Calculated properties

compound; case; method; remark; lowest-energy charge state over the entire Si0.75Ge0.25 bandgap [e]
near-interface hydrogen interstitial in HfO2/SiO2/strained Si0.75Ge0.25(001) (lattice-matched in plane to Si); 0.3 Å into the amorphous SiO2 from interface 4, the lower (001) face of Si0.75Ge0.25 against SiO2, bonded to 1 O at charge +1, bonded to 1 Si at charge -1; TASK; "one site in one model; shallow levels aren't counted; its depth differs with its charge"; -1
Si dangling bond (backed by three Si) with added F near the interface of SiO2 on Si0.75Ge0.25(001) strained to Si; in the Si0.75Ge0.25, 0.8 Å away from interface 2; HISS; "one site in one model; shallow levels aren't counted; a lower structure may be missing"; 0.00
a Si vacancy with added 4 H near the interface of pseudomorphic Si0.75Ge0.25 on Si(001); 3.4 Å into the Si from interface 1; HSE06; "one site in one model; shallow levels aren't counted"; 0.00